Simulation summary

| crystal | system | functional | remark | calculated ε̄_s(maj) − E_V of the in-gap Ge s level, majority spin [eV] | calculated bottom of the majority-spin Ge s level in the gap above the valence band edge [eV] | calculated top of the majority-spin Ge s impurity band in the band gap, measured from the valence band maximum [eV] | percent occupancy of the majority-spin Ge s level in the forbidden gap [%] | fraction on the germanium atom of the majority-spin Ge s level in the gap [%] |
|---|---|---|---|---|---|---|---|---|
| AlAs (F-43m) at a substitutional Ge doping level of 3.4×10²⁰ cm⁻³ (Al-site dopant fraction x = 1.56%) | neutral dopants in a periodic supercell, undoped r2SCAN lattice parameters, without SOC | r²SCAN | not checked against measurements | 1.67 | 1.39 | 1.75 | 79 | 30 |